First-principles data

pristine Mo(110), reaction MoO2Cl2 → MoO2Cl* + Cl* at a full inhibitor layer of ethanol (bound by EtOH → C2H5O* + ½ H2; 5.9 per nm²), less one molecule per cell,, simulation cell cross-section 1.54 nm² | rev-vdW-DF2//r2SCAN+rVV10 (remark: not checked against measurements; the reference layer relaxed to a lower form) | ΔE<sub>rxn</sub> (separated reactants → adsorbed products): -3.88 eV
methylated amorphous SiO2 (a model of SiOCH), with 2.8 Si-CH3 and 1.4 OH per nm², reaction O-H* + MoO2Cl2 → O-MoO2Cl* + HCl at a full inhibitor layer of butylphosphonic acid (bound by BuPO3H2 + OH* → PC4H10O3* + H2O; 0.7 per nm²), 1.45 nm² cell | HSE06-D3(BJ)//r2SCAN+rVV10 (remark: not checked against measurements; one patch of a glass that a learned potential made; the separated products may be too high; the slab may have a lower form) | energy of the separated products relative to the separated reactants: 0.31 eV
pristine Ru(0001), reaction MoCp2H2 → C10H11Mo* + H* (by C-H scission; MoCp2H2 = bis(cyclopentadienyl)dihydridomolybdenum), simulation cell cross-section 1.01 nm² | rev-vdW-DF2//r2SCAN+rVV10 (remark: not checked against measurements) | ΔE<sub>rxn</sub> (separated reactants → adsorbed products): -3.51 eV
surface reaction Ni(CO)<sub>2</sub>_ads → Ni(CO)_ads + CO_ads at the Al/Ni-terminated (110) surface of NiAl | optB88-vdW//rev-vdW-DF2 (remark: this method puts whole depositions too far uphill) | energy of reaction with all species adsorbed separately: 0.38 eV